DFT results

crystal, case, theory, θ_max(Cl–W–H) [°]
gaseous WHCl3⁺, "doublet, cation of: trichlorohydridotungsten", ωB97X-D3(BJ), 101
gaseous WHCl4, name: tetrachlorohydridotungsten, ωB97X-D3(BJ), 123